First-principles data

monoclinic La₃YMg (space group C2/m)
functional: r2SCAN
states at the Fermi level per eV per atom of its element (La 5d): 0.85
states at the Fermi level per eV per atom of its element (La 4f): 0.097
states at the Fermi level per eV per atom of its element (Y 4d): 0.81

tetragonal RhGe₂ (space group I4/mcm)
functional: r2SCAN
states at the Fermi level per eV per atom of its element (Rh 4d): 0.42
states at the Fermi level per eV per atom of its element (Ge 4s): 0.064
states at the Fermi level per eV per atom of its element (Ge 4p): 0.24

Mg7Al13 (space group P-3m1)
functional: r2SCAN
states at the Fermi level per eV per atom of its element (Al 3p): 0.26

monoclinic Mo₂S₃ (space group P2₁/m)
functional: r2SCAN
states at the Fermi level per eV per atom of its element (Mo 4d): 0.65
states at the Fermi level per eV per atom of its element (S 3p): 0.087

tetragonal TiVAl₂ (space group I4/mmm)
functional: r2SCAN
states at the Fermi level per eV per atom of its element (Ti 3d): 0.59
states at the Fermi level per eV per atom of its element (V 3d): 0.80
states at the Fermi level per eV per atom of its element (Al 3p): 0.14

rhombohedral ErAu₃Al₇ (space group R3̄c)
functional: r2SCAN
states at the Fermi level per eV per atom of its element (Er 5d): 0.28
states at the Fermi level per eV per atom of its element (Au 5d): 0.035
states at the Fermi level per eV per atom of its element (Al 3p): 0.16

orthorhombic SrZnP₂ (space group Pnma)
functional: r2SCAN
states at the Fermi level per eV per atom of its element (Sr 4d): 0.099
states at the Fermi level per eV per atom of its element (Zn 3d): 0.001
states at the Fermi level per eV per atom of its element (P 3p): 0.077

Tl3Pb2BiSe6 (space group C2/m)
functional: r2SCAN+rVV10
states at the Fermi level per eV per atom of its element (Se 4p): 0.54

orthorhombic Gd₂Co₂Al (space group Immm)
functional: r2SCAN
states at the Fermi level per eV per atom of its element (Gd 5d): 0.59
states at the Fermi level per eV per atom of its element (Gd 4f): 0.030
states at the Fermi level per eV per atom of its element (Co 3d): 0.74
states at the Fermi level per eV per atom of its element (Al 3p): 0.59

tetragonal Zr₅Ru₄Ir (space group P4/mmm)
functional: r2SCAN
states at the Fermi level per eV per atom of its element (Zr 4d): 0.27
states at the Fermi level per eV per atom of its element (Ru 4d): 0.29
states at the Fermi level per eV per atom of its element (Ir 5d): 0.47

orthorhombic Sc₃IrGe₂ (space group Pnma)
functional: r2SCAN
states at the Fermi level per eV per atom of its element (Sc 3d): 0.45
states at the Fermi level per eV per atom of its element (Ir 5d): 0.25
states at the Fermi level per eV per atom of its element (Ge 4s): 0.006
states at the Fermi level per eV per atom of its element (Ge 4p): 0.19

orthorhombic Ti₆CoRh₅ (space group Cmmm)
functional: r2SCAN
states at the Fermi level per eV per atom of its element (Ti 3d): 1.30
states at the Fermi level per eV per atom of its element (Co 3d): 0.30
states at the Fermi level per eV per atom of its element (Rh 4d): 0.66

LaFeGe3 (space group Cmmm)
functional: r2SCAN
states at the Fermi level per eV per atom of its element (La 5d): 0.48
states at the Fermi level per eV per atom of its element (La 4f): 0.051
states at the Fermi level per eV per atom of its element (Fe 3d): 0.75
states at the Fermi level per eV per atom of its element (Ge 4s): 0.018
states at the Fermi level per eV per atom of its element (Ge 4p): 0.15

cubic MnPdTe (space group F4̄3m)
functional: r2SCAN
states at the Fermi level per eV per atom of its element (Mn 3d): 0.013
states at the Fermi level per eV per atom of its element (Pd 4d): 0.013
states at the Fermi level per eV per atom of its element (Te 5s): 0.003
states at the Fermi level per eV per atom of its element (Te 5p): 0.029

Nb6IrSb (space group Pm-3)
functional: r2SCAN
states at the Fermi level per eV per atom of its element (Nb 4d): 1.14
states at the Fermi level per eV per atom of its element (Ir 5d): 0.80
states at the Fermi level per eV per atom of its element (Sb 5s): 0.043
states at the Fermi level per eV per atom of its element (Sb 5p): 0.25

monoclinic Y₄Rh₄Ge₃ (space group C2/c)
functional: r2SCAN
states at the Fermi level per eV per atom of its element (Y 4d): 0.43
states at the Fermi level per eV per atom of its element (Rh 4d): 0.35
states at the Fermi level per eV per atom of its element (Ge 4s): 0.015
states at the Fermi level per eV per atom of its element (Ge 4p): 0.33

trigonal Ni₂₅Ge₉ (space group P3̄)
functional: r2SCAN
states at the Fermi level per eV per atom of its element (Ni 3d): 0.68
states at the Fermi level per eV per atom of its element (Ge 4s): 0.041
states at the Fermi level per eV per atom of its element (Ge 4p): 0.29

orthorhombic ordered Hf₀.₅Zr₀.₅In (space group Cmmm)
functional: r2SCAN
states at the Fermi level per eV per atom of its element (Hf 5d): 0.83
states at the Fermi level per eV per atom of its element (Zr 4d): 0.88
states at the Fermi level per eV per atom of its element (In 5s): 0.023
states at the Fermi level per eV per atom of its element (In 5p): 0.17

Ca2In4Sn3 (space group C2/m)
functional: r2SCAN
states at the Fermi level per eV per atom of its element (Ca 3d): 0.45
states at the Fermi level per eV per atom of its element (In 5s): 0.10
states at the Fermi level per eV per atom of its element (In 5p): 0.38
states at the Fermi level per eV per atom of its element (Sn 5s): 0.059
states at the Fermi level per eV per atom of its element (Sn 5p): 0.46

Ag2Cr2RhS6 (space group C2/m)
functional: r2SCAN
states at the Fermi level per eV per atom of its element (Ag 4d): 0.013
states at the Fermi level per eV per atom of its element (Cr 3d): 0.19
states at the Fermi level per eV per atom of its element (Rh 4d): 0.083
states at the Fermi level per eV per atom of its element (S 3p): 0.15

monoclinic CeAsOSe₂ (space group P2₁/m)
functional: r2SCAN
states at the Fermi level per eV per atom of its element (Ce 5d): 0.037
states at the Fermi level per eV per atom of its element (Ce 4f): 2.95
states at the Fermi level per eV per atom of its element (As 4s): 0.014
states at the Fermi level per eV per atom of its element (As 4p): 0.16
states at the Fermi level per eV per atom of its element (O 2p): 0.036
states at the Fermi level per eV per atom of its element (Se 4p): 0.048

monoclinic Cu₂SeCl₂ (space group C2/c)
functional: r2SCAN
states at the Fermi level per eV per atom of its element (Cu 3d): 0.48
states at the Fermi level per eV per atom of its element (Se 4p): 1.02
states at the Fermi level per eV per atom of its element (Cl 3p): 0.23

orthorhombic CuAl (space group P2₁2₁2₁)
functional: r2SCAN
states at the Fermi level per eV per atom of its element (Cu 3d): 0.079
states at the Fermi level per eV per atom of its element (Al 3p): 0.21

CaCo2Ge2 (space group P4/nmm)
functional: r2SCAN
states at the Fermi level per eV per atom of its element (Ca 3d): 0.33
states at the Fermi level per eV per atom of its element (Co 3d): 0.90
states at the Fermi level per eV per atom of its element (Ge 4s): 0.040
states at the Fermi level per eV per atom of its element (Ge 4p): 0.35

Y4Co7Sn6 (space group Im-3m)
functional: r2SCAN
states at the Fermi level per eV per atom of its element (Y 4d): 0.27
states at the Fermi level per eV per atom of its element (Co 3d): 0.58
states at the Fermi level per eV per atom of its element (Sn 5s): 0.019
states at the Fermi level per eV per atom of its element (Sn 5p): 0.20

monoclinic VW (space group P2₁/m)
functional: r2SCAN
states at the Fermi level per eV per atom of its element (V 3d): 1.14
states at the Fermi level per eV per atom of its element (W 5d): 0.42

tetragonal ordered TiNiIrGa₀.₅Al₀.₅ (space group P4̄m2)
functional: r2SCAN
states at the Fermi level per eV per atom of its element (Ti 3d): 0.45
states at the Fermi level per eV per atom of its element (Ni 3d): 0.46
states at the Fermi level per eV per atom of its element (Ir 5d): 0.18
states at the Fermi level per eV per atom of its element (Ga 4s): 0.007
states at the Fermi level per eV per atom of its element (Ga 4p): 0.12
states at the Fermi level per eV per atom of its element (Al 3p): 0.16

tetragonal CaRhIrGa₂ (space group P4/nmm)
functional: r2SCAN
states at the Fermi level per eV per atom of its element (Ca 3d): 0.16
states at the Fermi level per eV per atom of its element (Rh 4d): 0.33
states at the Fermi level per eV per atom of its element (Ir 5d): 0.39
states at the Fermi level per eV per atom of its element (Ga 4s): 0.052
states at the Fermi level per eV per atom of its element (Ga 4p): 0.29

monoclinic CaRh₃Sb₂ (space group C2/m)
functional: r2SCAN
states at the Fermi level per eV per atom of its element (Ca 3d): 0.21
states at the Fermi level per eV per atom of its element (Rh 4d): 0.55
states at the Fermi level per eV per atom of its element (Sb 5s): 0.025
states at the Fermi level per eV per atom of its element (Sb 5p): 0.31

monoclinic NiPd₃Ge₄ (space group Pm)
functional: r2SCAN
states at the Fermi level per eV per atom of its element (Ni 3d): 0.38
states at the Fermi level per eV per atom of its element (Pd 4d): 0.17
states at the Fermi level per eV per atom of its element (Ge 4s): 0.069
states at the Fermi level per eV per atom of its element (Ge 4p): 0.24

orthorhombic Sr₂Au₆GaSn (space group Pmmn)
functional: r2SCAN
states at the Fermi level per eV per atom of its element (Sr 4d): 0.35
states at the Fermi level per eV per atom of its element (Au 5d): 0.078
states at the Fermi level per eV per atom of its element (Ga 4s): 0.080
states at the Fermi level per eV per atom of its element (Ga 4p): 0.43
states at the Fermi level per eV per atom of its element (Sn 5s): 0.061
states at the Fermi level per eV per atom of its element (Sn 5p): 0.58

monoclinic Fe₃Ni₇ (space group C2/m)
functional: r2SCAN
states at the Fermi level per eV per atom of its element (Fe 3d): 0.40
states at the Fermi level per eV per atom of its element (Ni 3d): 0.56